Computed values

* triclinic CdCON₂H₄Cl₂ (P-1), p-type carriers: HSE06 + SOC (remark: The holes are so heavy that they may hop rather than move in bands, which the calculation assumes) highest power factor normalised by the relaxation time at room temperature 6.1 ×10¹⁰ W/(m K² s), highest power factor normalised by the relaxation time at 600 K 5.9 ×10¹⁰ W/(m K² s), highest power factor normalised by the relaxation time at 900 K 6.1 ×10¹⁰ W/(m K² s)
* trigonal CaZn₇O₈ (P3m1), electron carriers: r2SCAN + SOC highest power factor normalised by the relaxation time at room temperature 1.9 ×10¹⁰ W/(m K² s), highest power factor normalised by the relaxation time at 600 K 5.4 ×10¹⁰ W/(m K² s), highest power factor normalised by the relaxation time at 900 K 9.7 ×10¹⁰ W/(m K² s)
* Ag2HfTeO6 (R3), electrons: HSE06 + SOC highest power factor normalised by the relaxation time at room temperature 2.6 ×10¹⁰ W/(m K² s), highest power factor normalised by the relaxation time at 600 K 7.1 ×10¹⁰ W/(m K² s), highest power factor normalised by the relaxation time at 900 K 13 ×10¹⁰ W/(m K² s)
* orthorhombic LaTe₂ (lanthanum ditelluride) (Pma2), p-type carriers: HSE06 + SOC highest power factor normalised by the relaxation time at room temperature 34 ×10¹⁰ W/(m K² s), highest power factor normalised by the relaxation time at 600 K 59 ×10¹⁰ W/(m K² s), highest power factor normalised by the relaxation time at 900 K 72 ×10¹⁰ W/(m K² s)
* monoclinic SrVO₂(PO₄) (P2₁/c), p-type carriers: r2SCAN + SOC (remark: The holes are so heavy that they may hop rather than move in bands, which the calculation assumes) highest power factor normalised by the relaxation time at room temperature 5.8 ×10¹⁰ W/(m K² s), highest power factor normalised by the relaxation time at 600 K 8.2 ×10¹⁰ W/(m K² s), highest power factor normalised by the relaxation time at 900 K 8.9 ×10¹⁰ W/(m K² s)
* orthorhombic perovskite yttrium scandate, p-type carriers: HSE06 + SOC highest power factor normalised by the relaxation time at room temperature 7.7 ×10¹⁰ W/(m K² s), highest power factor normalised by the relaxation time at 600 K 23 ×10¹⁰ W/(m K² s), highest power factor normalised by the relaxation time at 900 K 32 ×10¹⁰ W/(m K² s)
* B1 calcium sulfide, electron carriers: r2SCAN + SOC highest power factor normalised by the relaxation time at room temperature 11 ×10¹⁰ W/(m K² s), highest power factor normalised by the relaxation time at 600 K 30 ×10¹⁰ W/(m K² s), highest power factor normalised by the relaxation time at 900 K 54 ×10¹⁰ W/(m K² s)
* chalcopyrite silver gallium sulfide (I-42d), p-type carriers: HSE06 + SOC highest power factor normalised by the relaxation time at room temperature 16 ×10¹⁰ W/(m K² s), highest power factor normalised by the relaxation time at 600 K 38 ×10¹⁰ W/(m K² s), highest power factor normalised by the relaxation time at 900 K 51 ×10¹⁰ W/(m K² s)
* tetragonal Ba₄HfTi₃O₁₂ (I4mm), p-type carriers: r2SCAN + SOC highest power factor normalised by the relaxation time at room temperature 13 ×10¹⁰ W/(m K² s), highest power factor normalised by the relaxation time at 600 K 33 ×10¹⁰ W/(m K² s), highest power factor normalised by the relaxation time at 900 K 49 ×10¹⁰ W/(m K² s)
* tetragonal AgHg₂InTe₄ (I-42m), p-type carriers: r2SCAN + SOC (remark: The undoped crystal's own electrons and holes change the coefficient by 10 μV/K or more up to 10¹⁹ per cm³ at 300 K, up to 10¹⁹ at 600 K and up to 10²⁰ at 900 K, and the second set's often at heavier doping and lower temperature too. Those values, of which some even have their sign reversed, hang on the gap, and on giving electrons and holes the same relaxation time. r2SCAN usually makes a gap too narrow. HSE06 gives these bands a gap of 0.25 eV) (S²σ/τ)_max at T = 600 K subject to abs(S) ≥ 100 μV/K 14 ×10¹⁰ W/(m K² s), (S²σ/τ)_max at T = 900 K subject to abs(S) ≥ 100 μV/K 29 ×10¹⁰ W/(m K² s)
* MgZrN2 (R-3m), holes: r2SCAN + SOC highest power factor normalised by the relaxation time at room temperature 20 ×10¹⁰ W/(m K² s), highest power factor normalised by the relaxation time at 600 K 50 ×10¹⁰ W/(m K² s), highest power factor normalised by the relaxation time at 900 K 87 ×10¹⁰ W/(m K² s)
* monoclinic LaMoO₅ (P2₁/c), p-type carriers: r2SCAN + SOC (remark: The holes are so heavy that they may hop rather than move in bands, which the calculation assumes) highest power factor normalised by the relaxation time at room temperature 3.5 ×10¹⁰ W/(m K² s), highest power factor normalised by the relaxation time at 600 K 2.0 ×10¹⁰ W/(m K² s), highest power factor normalised by the relaxation time at 900 K 1.4 ×10¹⁰ W/(m K² s)